DFT results

[r2SCAN] Zr4AsN3 in P63/mmc, #194: N 2p PDOS per atom integrated over occupied states = 4.1, barycentre of the filled part of the N 2p band referenced to the Fermi energy = -5.22 eV